First-principles data

Task: estimate the r2SCAN result for monoclinic RuFeTe4 in No. 14.
Answer: volume per atom 21 Å³/atom